{"formula": "Be2SnSiP4", "sg": "I-4", "case": "In substituting for Si, 1 in 5", "xc": "PET-OMAD-S (machine-learned potential)", "energy of substitution [eV]": 0.9}
{"formula": "Sr3SiN3", "sg": "#148", "xc": "MACE-MPA-0 (machine-learned potential)", "bulk modulus B0 [GPa]": 58}
{"formula": "IrRh3", "sg": "Pm-3m", "case": "(111) surface, 4.4 Å film", "xc": "HSE", "remark": "doubtful: it includes the strain energy of another functional's geometry", "surface energy σ [J/m2]": 2.4}
{"formula": "Al3Ga5P2Sb6", "sg": "#6", "xc": "GGA-PBEsol", "DOS within ~0.4 eV of EF [states/eV per atom]": 0.055, "formation energy referenced to the R3m phases of Ga4PSb3 and Al4PSb3 [meV per atom]": 3.215}
{"formula": "BaMnF4", "sg": "#36", "case": "Mn-site Ni (Ni_Mn), 1 of 4 replaced", "xc": "r2SCAN+rVV10", "remark": "not the ground state", "calculated maximum bandgap in the neighbourhood of the Fermi energy [eV]": 1.870, "calculated E_LUMO − E_HOMO [eV]": 1.870}
{"formula": "ScSe", "sg": "#187", "case": "Se-site I (I_Se), 1 of 18 replaced", "xc": "PET-OMat-S (machine-learned potential)", "energy of substitution [eV]": 1.7}
{"formula": "VTe5", "sg": "#63", "xc": "GGA-PBEsol", "remark": "doubtful", "spin polarisation of the electronic states near the Fermi level [%]": 51.15}
{"formula": "Ga4P2AsSb", "sg": "#6", "case": "neutral Ga-on-As antisite defect (Ga_As), 32-atom supercell, referenced to the pure elements", "xc": "DFT-LDA", "remark": "doubtful: it includes the strain energy of another functional's geometry", "defect formation energy [eV]": 1.4}